DFT results

1. Cu at the Σ9 symmetric tilt GB in bcc Mo with boundary plane (114) and tilt axis [1-10], 1.19 solute atoms per nm²: r2SCAN meta-GGA (remark: this method missed its lab check) segregation energy at the most stable site, relative to the most stable site in bulk Mo (negative = bound) -1.08 eV